{"compound": "O8TiVW2", "space_group": "Immm", "system": "ε_biax = +2.4% in the (001) plane", "method": "DFT (PBE)", "remark": "not the ground state", "a-axis lattice constant [Å]": 5.899, "unit cell dimension b [Å]": 6.806, "c [Å]": 6.801, "D_calc [g/cc]": 7.231, "average nearest-neighbor distance [Å]": 1.984, "smallest first-neighbour distance of vanadium [Å]": 1.919}